Simulation summary

r²SCAN+rVV10 predicts that PbTiO3 in C2/m has an electron mass within layers of 0.83 m_e, an electron density of states mass of 0.81 m_e, an effective density of conduction states at 300 K of 1.8e+19 per cm³, a distance to the next conduction band of 0.69 eV, a hole mass of 2.3 m_e and a hole mass within layers of 3.2 m_e.
r²SCAN+rVV10 gives Hf2KTe4 in C2/m a formation energy of -1.1 eV per atom.
r2SCAN meta-GGA gives Ag2InGa in R3m a permittivity at 633 nm (ε1) of -23 and a permittivity at 633 nm (ε2) of 16.
HSE06 hybrid DFT predicts that Cu(H2PO2)2 in Pbca has a computed least direct gap of 4.31 eV.